Ag, Mg-vacancy complex (MgAg–VAg), in the lowest-energy configuration along its migration path
functional: PBEsol
remark: this method missed its lab check
relaxation volume: -4.4 Å³

a shorted capacitor of polar (Pca21) Hf0.5Zr0.5O2 (001) between W(110) electrodes, 8 cation planes thick, ordered alloy, at +2% biaxial strain, bcc W strained to fit the film, abrupt single-domain model, polarization counted from cubic fluorite
functional: RPBE on r²SCAN+rVV10 geometries
remark: the same calculation in HSE06 missed its lab check
electron barrier (interface that the polarization points toward): 1.84 eV

F on N's site with added H near the interface of Si3N4 on the polar faces of GaN, interface 1 (Si₃N₄ on Ga-polar GaN(0001)), 3.2 Å into the GaN
functional: r²SCAN
remark: one site in one model; its depth differs with its charge; not checked against measurements
binding energy (positive if bound) relative to interstitial H 4.9 Å into the GaN (Fermi level at the VBM of GaN): -1.09 eV

amorphous-phase Ta₃N₅, one Ar atom, at rest in the deepest energy well of a single cell, centered 0.55 Å from the closest atom of the undisturbed matrix, with a closest contact of 2.60 Å between Ar and N
functional: r²SCAN+rVV10
remark: a learned potential made the glass; bonds of the glass change; counted from a lower form of the glass
Bader charge of Ar: -0.04 e
largest displacement of an atom of the glass: 2.74 Å
strain energy of the glass: 0.31 eV